compound, space group, system, method, remark, result
CaPb2SnTe4, P2/m, +1.2% uniaxial strain along [001], DFT (r2SCAN), -, theoretical minimum direct band gap 0.819 eV
MgBe2SeS2, Cc, -, r²SCAN+D4, -, theoretical band-gap energy 3.3 eV
ordered Y₂Se₀.₅S₂.₅, P-1, -, PET-OMat-S (machine-learned potential), -, formation energy -2.1 eV atom⁻¹
ordered InAl₀.₅Ga₀.₅BN₃, P1, external pressure of 3 GPa, DFT (r2SCAN), -, theoretical minimum direct band gap 2.400 eV
LuAlSn, P-6m2, -, DFT (r2SCAN), doubtful, Fermi velocity averaged over the Fermi surface 6.510 10⁵ m/s
TlHI₂, C2/c, -, r²SCAN+rVV10, doubtful, electron effective mass 0.47 m0
ScAlO3, Pmc21, -, DFT (r2SCAN), without LO-TO splitting, highest-frequency Γ mode without LO–TO splitting 884 cm^-1
Ge8SiC, Imm2, -, mBEEF, doubtful: it includes the strain energy of another functional's geometry, formation energy 0.3 eV atom⁻¹